Computed values

Calculations on Hg3Zn3Se3Te2S (P31m) with DFT (PBE) yield a transverse elastic wave velocity in the polycrystal of 1.654 km/s and a θD from the mean sound velocity of 181.2 K.

Calculations on a CoO6ReSr2(100) slab (I4/m) (8.4 Å thick film) with MACE-MPA-0 (machine-learned potential) (remark: not the ground state) yield a surface energy σ of 0.93 J/m².

With r2SCAN meta-GGA, we obtain for the (110) surface of TaNbRu2 (P4/mmm) (6.4 Å film) an electron work function of 4.64 eV.

Calculations on a film, in (001) orientation, of aluminum arsenide (approximately 8 Å thick, with Ga on the outermost Al sites) with DFT-LDA yield a density of states within about 0.2 eV of the Fermi energy of 0.454 states/eV per atom.

With DFT (PBEsol), we obtain for Rb(Ba) in cubic BZO (Pm-3m) (substitution level 1/8) a ΔE_sub of 4.25 eV.

With HSE06 hybrid DFT, we obtain for a sheet of Pb2SO a calculated band gap of 2.01 eV.

With optB86b-vdW, we obtain for H8HfV4Zr (I-4) a volume of 8.2 Å^3/atom.

Calculations on a B2MnV(010) slab (Amm2) (4.5 Å thick film) with DFT (PBEsol) (remark: doubtful) yield a mean nearest-neighbor separation of 1.932 Å, a vertical distance between the film's topmost and bottommost nuclei of 2.881 Å and a shortest interatomic contact of 1.709 Å.

With HSE06 hybrid DFT, we obtain for a wurtzite magnesium telluride(11-20) slab (6.9 Å thick film) a calculated minimum direct band gap of 3.507 eV. As measured, bulk MgTe (β, wurtzite, P63mc) has a band gap of 3.49 eV (direct).

Calculations on the (11-20) surface of eta-Hf3N2 (R-3m) (11.2 Å film) with DFT (PBEsol) yield an electron work function of 3.18 eV.

Calculations on an As2BeSn(11-20) slab (R3m) (6.0 Å thick film) with HSE06 hybrid DFT (remark: doubtful: the gap is so narrow that the bands may be crossed or inverted) yield a calculated minimum direct band gap of 0.467 eV.

With DFT (PBE), we obtain for neutral O(i) in silver monoxide (I41/a) (32-atom cell, Ag-rich growth conditions) (remark: doubtful: it includes the strain energy of another functional's geometry) an energy of formation of 1.58 eV.

With DFT-LDA, we obtain for a PbSe2Sn(11-20) slab (R-3m) (8.7 Å thick film) an EA of 4.03 eV.

Calculations on a free-standing 2D crystal of GaInSe2 (R3m) (3 ML) with PBE+D3 yield a calculated band gap of 0.75 eV.

Calculations on Cd3Mg2S4Se2Zn (P3m1) with DFT (PBEsol) yield a formation energy per atom of -0.86 eV per atom.

With HSE06 hybrid DFT, we obtain for a free-standing 2D crystal of SSeSn (Cm) (2 ML) a calculated minimum direct band gap of 1.580 eV.

Calculations on neutral O(i) in θ-tantalum mononitride (36-site supercell) with DFT (PBE) yield a density of states within about 0.4 eV of the Fermi energy of 0.044 states/eV per atom.

Calculations on Sn(In) (site 3 of 4) in AlAs6GaIn4 (P3m1) (substitution level 1/12) with DFT (PBEsol) (remark: doubtful: it includes the strain energy of another functional's geometry) yield a ΔE_sub of 0.62 eV.

Calculations on a SbTi2(001) slab (I4/mmm) (22.2 Å thick film) with DFT (PBE) yield a density of states within about 0.2 eV of the Fermi energy of 0.931 states/eV per atom.

With PBE+D3(BJ), we obtain for a Sr2PbO4-type cadmium orthostannate(010) slab (10.0 Å thick film) an EA of 5.16 eV.

With DFT-LDA, we obtain for neutral Vac(In) (site 1 of 4) in In4SSeTe2 (P3m1) (32-site supercell) (remark: doubtful) a total spin magnetic moment of the cell of 0.424 Bohr magnetons and a maximum spin magnetic moment on a single atom of 0.041 Bohr magnetons.

Calculations on the (010) surface of GaAlN2 (Cm) (6.3 Å film) with r2SCAN meta-GGA yield a calculated band gap of 2.66 eV.

With r2SCAN+rVV10, we obtain for a Ge2O6Ti(001) slab (C2) (5.9 Å thick film) an EA of 4.92 eV.

With HSE06@PBE, we obtain for Ca2GeSiSr2 (Pmn21) a calculated band gap of 0.85 eV.

With PBE+D3(BJ), we obtain for a sheet of InSbSeTe2 (R3m) (1 layer) (remark: doubtful) an EA of 4.35 eV.

Calculations on HfZrSn2S8 (Pm) with r2SCAN+D3(BJ) yield a volume of 22.9 Å^3/atom.

Calculations on a free-standing 2D crystal of In4SSe3 (Cm) (2 ML) with HSE06@PBE (remark: doubtful) yield a VBM depth below vacuum of 6.26 eV.

With DFT (PBEsol), we obtain for AlN4Sc3 (Pm-3m) a formation energy per atom of -1.78 eV per atom.

Calculations on a CdTe3Zn2(11-20) slab (P3m1) (6.7 Å thick film) with HSE06@PBE yield a VBM depth below vacuum of 5.77 eV.

Calculations on a CdHg4Te5(100) slab (I-4m2) (9.4 Å thick film) with PBEsol+D3 yield a calculated band gap of 1.03 eV. Measurements on bulk Hg0.8Cd0.2Te (alloy, F-43m) find a band gap of 0.16 eV (298 K, optical absorption).

With WC, we obtain for a MnO4V(100) slab (Pmn21) (8.6 Å thick film) (remark: doubtful: it includes the strain energy of another functional's geometry) a surface energy σ of 1.01 J/m².

With DFT (PBEsol), we obtain for Sn(In) in InN4Sc2Y (I-4m2) (-0.75% (001) epitaxial strain, dopant fraction 1/5) a ΔE_sub of 0.59 eV.